reaction 1/2 [RuCl2(CO)3]2(g) + 3 [Al(CH3)2Cl]2(g) → RuAl2(s) + 4 Al(CH3)Cl2(g) + 3 CO(g) + 8 CH3(g) by CCSD(T) with measured sublimation enthalpies and rev-vdW-DF2's formation energy of the solid => ΔH(298 K) of reaction 15.78 eV
4H-silicon carbide in P6_3mc, #186, antisite C on the Si sublattice neighboring Cl substituting for C, on the hexagonal site of C and the quasi-cubic site of Si, net spin 1 μB at charge +2 and 0 μB at charge +1, in a metastable form at charge +2 by DD-r2SCAN (remark: such barriers missed their lab check, and real ones can be far lower) => classical hole capture barrier at charge +1 from the configuration coordinate diagram 0.52 eV, hole capture barrier from Marcus theory (initial charge state +1) 1.00 eV
clean monoclinic HfO2(001) slab, surface Hf atom (bonded to 4 O and H; 0.9 Å below the adsorbate-free surface's top heavy atom) beside intact adsorbed B2H6, coverage 0.95 per nm² by HSE06 ΔSCF on r2SCAN+rVV10 geometries (remark: its lab check passed, but had no case like this; the surface is metastable, as it has a lower form; its calibration, in a metal, may not carry over; at best metastable, as a reacted form is lower; a bond of the surface opens; less sure for a transition metal in a compound) => Hf 4f7/2 binding energy (referenced to the vacuum level of the adsorbate-free surface, calibrated to one measured line) 22.47 eV
amorphous phase of In-Ga-Zn-O with 3:1:1 cation stoichiometry, O atom (of a hydroxyl; neighbours In at 2.21 Å (which has 6 O), In at 2.23 Å (6 O), In at 2.29 Å (6 O); H at 0.972 Å; 0.97 Å from the defect) at interstitial H (charge +1; as a hydroxyl; nearest metals In at 2.6 Å, In at 2.6 Å, In at 2.6 Å, Ga at 2.7 Å and In at 2.8 Å) by r2SCAN with a full core hole (remark: such values missed their lab check; a learned potential made the glass; includes a lasting rearrangement of the glass) => defect-induced shift of the same atom's O K-edge onset 1.85 eV, ΔE_centroid (O K-edge XAS, relative to the same atom without the defect) 0.59 eV
amorphous In-Zn oxide (In:Zn = 1:2), O atom (bonded to 2 In and 2 Zn at 1.96 to 2.20 Å), defect-free, quenched sample 3 by r2SCAN (remark: such values missed their lab check; a learned potential made the glass) => ¹⁷O quadrupolar coupling constant C_Q 2.55 MHz, η (EFG) 0.69
Si (silicon), In at a substitutional site neighboring Cr in an interstitial position, charge 0, spin 5/2, about C3v symmetry, nucleus: Si with 4 Si at 2.35 to 2.42 Å and 1 Cr at 2.74 Å, 2.74 Å from the atom with the most spin, mean of 3 alike by DD-PBE0 on HSE06 geometries => Voronoi atomic spin population ρ 0.066 electrons
non-crystalline Ga-Zn oxide of metal composition Ga:Zn = 1:2, nearest metal to an H on metal at an O vacancy holding two H (charge +2) by r2SCAN ΔSCF (remark: not checked against measurements; a learned potential made the glass; without the cell's charged background, about 0.2 eV higher per unit of positive charge) => mean Ga 2p core-level binding-energy shift over 4 Ga sites (relative to the Ga mean in the defect-free film) 0.41 eV, lowest Ga 2p binding energy shift among 4 Ga sites with respect to the Ga average in the defect-free film -0.02 eV, Ga 2p core-level binding energy shift relative to the Ga average in the defect-free film (maximum over 4 sites where the atom is Ga) 0.94 eV
hydrolytic cleavage of the silicon–germanium bond of the SiGe model compound Si(OH)F2-GeH3 by H2O in an aqueous medium, 3 further explicit waters, in pure water, associative path by ωB97M-V/SMD//B3LYP-D4 (remark: this method missed its lab check; in ωB97M-V/SMD it lies below a neighboring minimum, so is no barrier from that side) => ΔG‡ of TS3 (step with 2 H transfers) with respect to the separated reactants at 25 °C 51.1 kJ/mol
amorphous InGaZnO4, Ga atom (with a share of the trapped electrons; neighbours O at 1.88, 1.95 and 2.03 Å; nearest metal Zn at 2.51 Å; 1.62 Å from the defect) at an O vacancy with one H 2.1 Å away (charge -1; as H on metal; the missing O was bonded to 1 Ga and 2 Zn; the metals nearest to the vacant site are Zn at 1.4 Å, Ga at 1.6 Å, Zn at 2.8 Å, Zn at 3.4 Å and Zn at 3.6 Å) by r2SCAN ΔSCF (remark: not checked against measurements; a learned potential made the glass; metals trap two of the electrons, and in HSE06 such forms are almost never as stable as charge +1; without the cell's charged background, about 0.2 eV higher per unit of positive charge) => Ga 2p core-level binding energy shift relative to the Ga average in the defect-free film -0.73 eV
hydrolytic Si–O bond scission by H3O⁺ in aqueous acid for silicon oxynitride modeled as the Si(OH)3-OSi(NH2)3 cluster, 3 further explicit waters, etchant at 1 mol/L, associative path by ωB97M-V/SMD//B3LYP-D4 (remark: this method missed its lab check) => Gibbs free energy of the reactant complex relative to the separated reactants at 25 °C -21.9 kJ/mol, free energy of TS1 with respect to the isolated reactants at 25 °C (Si–O formation with 2 H transfers) 51.4 kJ/mol, free energy of the adduct intermediate relative to the isolated reactants at 25 °C 30.1 kJ/mol, relative free energy of TS2 at 25 °C (Si-O cleavage, separated reactants taken as zero) 70.5 kJ/mol, Gibbs free energy change from the separated reactants to the product complex at 25 °C -1.6 kJ/mol
intermediate along the protonolysis pathway PtF6(g) + CH3OH(g) → Pt(CH3O)F5(g) + HF(g), triplet, whose only reacting bonds are the old Pt-F and the new H-F by r2SCAN-D4//ωB97X-D3(BJ) (remark: not checked against measurements; strong spin-orbit coupling is left out) => enthalpy minus the summed enthalpies of the isolated reactants, all at 298 K -13.8 kJ/mol
Ge(111) covered by 1 ML H (one per top Ge atom), etch step (*Ge)GeI3 → *GeI + GeI2(g) (GeI2 leaving; once the site has reacted with 2 HI), 1.25 nm² cell by transition-state theory on RPBE//r2SCAN+rVV10 (remark: r2SCAN+rVV10 missed its lab check on barriers; the saddle may be that of another motion) => log10 of the rate coefficient for barrier crossing in s⁻¹ at 25 °C 9.2, log10 of the rate coefficient for barrier crossing in s⁻¹ at 250 °C 10.8, log10 of the rate coefficient for barrier crossing in s⁻¹ at 600 °C 11.6